rev-vdW-DF2 gives atomic H adsorbed on Al-terminated γ-TiAl(110) precovered with 8.8 H per nm² (slab cell with a surface area of 1.37 nm²) a shortest H-Al distance (adsorbate H, surface Al) of 1.85 Å and a shortest H-Ti distance (adsorbate H, surface Ti) of 1.91 Å.